DFT results

At the r²SCAN level, Si11Sn (No. 21) shows a volume per atom of 16.3 Å^3/atom.
According to r²SCAN, CoNi2PtRu4 (No. 123) (remark: doubtful) has a volume per atom of 12.8 Å^3/atom.